First-principles data

hydroxylated monoclinic ZrO2(-111) surface (4.5 bridging OH/nm²), surface O atom (bonded to H and Zr, and to Hf of the adsorbate; 0.9 Å above the adsorbate-free surface's top heavy atom) beside intact adsorbed HfCl4, θ = 0.75 nm⁻² by r2SCAN on r2SCAN+rVV10 geometries (remark: a bond of the surface opens) -> Bader charge of O (ground state) -1.29 e, Bader charge of O (with the core hole, counting its charge) -0.86 e